rorisite (CaFCl), O(Cl), +1.2% biaxial strain in the (001) plane, 1/8 doping; PBEsol; total spin moment ms of the cell: 1 Bohr magnetons; largest atomic spin magnetic moment: 0.899 Bohr magnetons
silicon(IV) oxide (SiO2) (space group Pmma, no. 51), F(O) (site 2 of 4), on 1 of 24 sublattice sites; TASK; total spin moment ms of the cell: 1 Bohr magnetons
ordered BaSe0.25Te0.75 (space group Pmmm, no. 47), Sb(Te) (site 2 of 2), on 1 of 12 sublattice sites; r2SCAN; total spin moment ms of the cell: 1 Bohr magnetons; largest atomic spin magnetic moment: 0.590 Bohr magnetons
Ga6AlN7 (space group Cm), neutral Ga vacancy (site 3 of 6), 28-atom cell; r²SCAN+rVV10; total spin moment ms of the cell: 3 Bohr magnetons; largest atomic spin magnetic moment: 0.588 Bohr magnetons
BaLa2S4 (space group I-42d, no. 122), Sb(S), on 1 of 16 sublattice sites; optB88-vdW (remark: doubtful: the moment doesn't fit the electron count, so bands are partly filled on this k-mesh); total spin moment ms of the cell: 0.776 Bohr magnetons; largest atomic spin magnetic moment: 0.304 Bohr magnetons
Li3CuCl4 (space group R3m, no. 160), Te(Cl) (site 4 of 4), on 1 of 16 sublattice sites; PBEsol+U; total spin moment ms of the cell: 1.001 Bohr magnetons; largest atomic spin magnetic moment: 0.365 Bohr magnetons
Mg3Zn4O7 (space group C2/m, no. 12), V(Zn)[0] (site 1 of 2), 42-site supercell; r2SCAN; total spin moment ms of the cell: 2 Bohr magnetons; largest atomic spin magnetic moment: 0.197 Bohr magnetons
La2Cl5At (space group Pm, no. 6), At(i)[0], 32-site supercell; r2SCAN; total spin moment ms of the cell: 1 Bohr magnetons; largest atomic spin magnetic moment: 0.499 Bohr magnetons
Al7PAs6 (space group R3m, no. 160), V(As)[0] (site 6 of 6), 42-site supercell; r²SCAN+rVV10; total spin moment ms of the cell: 1 Bohr magnetons; largest atomic spin magnetic moment: 0.086 Bohr magnetons
barium tungsten oxide (BaWO4) (space group P21/m, no. 11), N(O) (site 2 of 3), on 1 of 16 sublattice sites; r2SCAN; total spin moment ms of the cell: 0.999 Bohr magnetons; largest atomic spin magnetic moment: 0.505 Bohr magnetons
L12 PdCu3 (space group Pm-3m), Co substituting for Pd, 1 in 8; HSE06 (remark: doubtful); total spin moment ms of the cell: 2.009 Bohr magnetons
CdP2 (space group Pna21), Ni substituting for P (site 2 of 2), 1 in 16; PBEsol (remark: doubtful); total spin moment ms of the cell: 0.320 Bohr magnetons; largest atomic spin magnetic moment: 0.090 Bohr magnetons
theta-aluminum(III) oxide, P(O) (site 1 of 3), on 1 of 36 sublattice sites; PBEsol; total spin moment ms of the cell: 1 Bohr magnetons; largest atomic spin magnetic moment: 0.348 Bohr magnetons
ordered Pb4SnS2.5Se2.5 (space group P-1, no. 2), In(Sn), on 1 of 4 sublattice sites; HSE06 (remark: doubtful); total spin moment ms of the cell: 0.000 Bohr magnetons; largest atomic spin magnetic moment: 0.000 Bohr magnetons
Mo4GaS8 (space group F-43m), W substituting for Mo, 6.25% W; HSE06 (remark: doubtful); total spin moment ms of the cell: 4 Bohr magnetons
ordered InP0.6As0.2Sb0.2 (space group Cm, no. 8), V(In)[0] (next to 2 As, 1 P and 1 Sb), 30-site supercell; r²SCAN+D3(BJ); total spin moment ms of the cell: 1 Bohr magnetons; largest atomic spin magnetic moment: 0.170 Bohr magnetons